PbMgSSe (No. 187)
functional: GGA-PBEsol
ΔHf: -0.9 eV/atom

Nb2Sb12Te21 (R-3), far pair
functional: r2SCAN+rVV10
closest separation of the Nb atom pair: 6.522 Å

AgHS (110) (No. 40), 6.5 Å film
functional: r²SCAN
surface energy per unit area: 0.1 J/m^2

niobium palladium silicide (NbPdSi) (No. 62), platinum substitutional on palladium (Pt_Pd), 1 in 8
functional: r2SCAN+rVV10
substitution energy: -0.5 eV

NbVO5 (Pnma), Ge substituting for O (site 3 of 4), 1 in 20
functional: GGA-PBEsol
remark: doubtful: the moment doesn't fit the electron count, so bands are partly filled on this k-mesh
cell spin magnetic moment: 1.567 Bohr magnetons
maximum spin magnetic moment on a single atom: 0.670 Bohr magnetons

V4Ru3Co (P4/mmm), Fe substituting for Ru (8-fold site), 1 in 12
functional: PBEsol+DMFT
max. long-lived d moment (PM state): 1.679 Bohr magnetons
maximum instantaneous local moment of a d shell: 2.213 Bohr magnetons

Ag4Zn3 (I4/mmm), (100) surface, 4.6 Å film
functional: HSE
remark: doubtful
density of electronic states g(E) within roughly 0.2 eV on either side of the Fermi level: 0.342 states/eV per atom

InGa3As2Sb2 (Cmm2)
functional: HSE
theoretical largest gap near EF: 0.381 eV
theoretical energy gap between occupied and unoccupied states: 0.381 eV

Mn5Si3-type pentaniobium trisilicide, arsenic substitutional on silicon (As_Si), 1 in 12
functional: r2SCAN+SOC
substitution energy: 0.0 eV

tungsten mercury thallium fluoride (WHg2TlF6) (No. 71), (010)-oriented surface, 7.8 Å film
functional: r²SCAN
electron work function: 3.8 eV

Bi2O2S (Pnnm), (100) surface, 7.6 Å film
functional: r²SCAN
EA: 3.1 eV

intermetallic Zr2CrZn (No. 123)
functional: GGA-PBEsol
mean atomic volume: 17 Å3/atom

AuGa5Te8 (P-42m), Bi substituting for Te (next to 1 Au and 2 Ga), 3.12% Bi
functional: HSE
remark: doubtful
theoretical largest gap near EF: 0.308 eV
theoretical energy gap between occupied and unoccupied states: 0.000 eV

MgH2OCl2 (100) (No. 62), 8.8 Å film
functional: MACE-MPA-0 (machine-learned potential)
surface energy per unit area: 0.2 J/m^2

BaUTe4 (C2/m)
functional: GGA-PBEsol
shortest nearest-neighbor distance: 2.816 Å

intermetallic Co2Pt3Cu3 (No. 160)
functional: GAM
density of electronic states g(E) within roughly 0.4 eV on either side of the Fermi level: 0.928 states/eV per atom
DOS spin polarization near EF: -45.48 %
maximum spin magnetic moment on a single atom: 1.975 Bohr magnetons

intermetallic Au4Al (010) (No. 65), 19.5 Å film
functional: optB86b-vdW
electron work function: 5.2 eV

intermetallic Y2PtGa2 (No. 12)
functional: GGA-PBEsol
mean atomic volume: 21 Å3/atom

TaNiGe (Pnma), (100) surface, 12.4 Å film
functional: r2SCAN+rVV10
density of electronic states g(E) within roughly 0.2 eV on either side of the Fermi level: 0.786 states/eV per atom

intermetallic Sc2IrAg (No. 225)
functional: HSE12s+SOC
theoretical band-gap energy: 0.0 eV

InGeTe3 (No. 162), isolated sheet, 2 layers
functional: HSE06+D3(BJ)
ionization potential (IP): 5.7 eV

barium cobalt sulfide (BaCo2S3) (No. 63)
functional: GGA-PBEsol
remark: doubtful: it relaxed to a cell whose proportions differ from the given one's by over 8%
density of electronic states g(E) within roughly 0.4 eV on either side of the Fermi level: 0.760 states/eV per atom
DOS spin polarization near EF: 3.62 %
maximum spin magnetic moment on a single atom: 0.793 Bohr magnetons

indium aluminum antimonide (In2Al5Sb7) (No. 119), neutral copper at an interstitial site (Cu_i), 28-atom cell
functional: GGA-PBEsol
theoretical energy gap between occupied and unoccupied states: 0.000 eV

palladium tungsten phosphide (PdWP2) (No. 194), (11-20)-oriented surface, 8.5 Å film
functional: r²SCAN
electron work function: 4.8 eV

2H-CuYO2, lead substitutional on yttrium (Pb_Y), 1 in 8
functional: TM
theoretical largest gap near EF: 2.205 eV
theoretical energy gap between occupied and unoccupied states: 0.000 eV
experiment: undoped CuYO2 (phase not stated): optical gap 3.5 eV

intermetallic TiMoAl4, (001)-cut slab, about 12 Å thick ({001} on the underlying tetragonal axes), with Nb for the outermost Ti
functional: HSE
electron work function: 4.0 eV

intermetallic Mo4Pd7Pt (No. 5)
functional: r²SCAN
density of electronic states g(E) within roughly 0.4 eV on either side of the Fermi level: 0.630 states/eV per atom
energy of mixing ΔE_mix (reference states: MoPt2 and MoPd2, both in space group Immm): -7.737 meV per atom

SnAg2SbTe4 (No. 10), lead substitutional on antimony (Pb_Sb), 1 in 4
functional: SevenNet-0 (machine-learned potential)
substitution energy: -0.6 eV

intermetallic MgZrAg (100) (No. 129), 11.5 Å film
functional: HSE
density of electronic states g(E) within roughly 0.2 eV on either side of the Fermi level: 0.453 states/eV per atom

lithium thallium chloride (LiTlCl4) (No. 12), neutral chlorine vacancy (V_Cl) (next to 2 Li and 1 Tl), 36-atom cell
functional: rVV10
remark: doubtful
cell spin magnetic moment: 0.500 Bohr magnetons
maximum spin magnetic moment on a single atom: 0.119 Bohr magnetons

BaAg2SiSe2Te2 (Fmm2), (110) surface, 3.6 Å film
functional: MACE-MPA-0 (machine-learned potential)
surface energy per unit area: 0.2 J/m^2

orthorhombic perovskite strontium zirconium trioxide (No. 62), carbon substitutional on oxygen (C_O) (site 1 of 2), 1 in 24
functional: HSE
remark: doubtful: two programs disagree under PBEsol
maximum spin magnetic moment on a single atom: 1.168 Bohr magnetons